orthorhombic GaLa2NaS5 (Cmc2_1)
functional: r2SCAN meta-GGA
mean Bader charge (Na): 0.85 e
mean Bader charge (La): 1.94 e
mean Bader charge (Ga): 1.28 e
mean Bader charge (S): -1.20 e

MnIr2Te6 (C2/m)
functional: r2SCAN meta-GGA
mean Bader charge (Mn): 0.83 e
mean Bader charge (Ir): -0.37 e
mean Bader charge (Te): -0.01 e

orthorhombic AuGdKSe3 (Cmcm)
functional: r2SCAN+rVV10
mean Bader charge (K): 0.82 e
mean Bader charge (Gd): 1.82 e
mean Bader charge (Au): -0.16 e
mean Bader charge (Se): -0.83 e

Fr2SrF4 (I4/mmm)
functional: r2SCAN meta-GGA
mean Bader charge (Fr): 0.92 e
mean Bader charge (Sr): 1.69 e
mean Bader charge (F): -0.88 e